{"formula": "monoclinic Cu3Co3Ni5", "sg": "Cm", "xc": "r²SCAN", "remark": "doubtful: it includes the strain energy of another functional's geometry", "Ni5Cu6–Ni5Co6 mixing energy (C2/m endmembers as reference) [meV per atom]": 49.60}